First-principles data

According to HSE06, PbLa4SnS8 (I-4) (carriers: electrons) has a smallest HSE06 direct gap between the first and second conduction bands near the band edge of 0.57 eV and a minimum direct CB1–CB2 splitting near the CBM (HSE06, up to 5 eV) of 0.57 eV.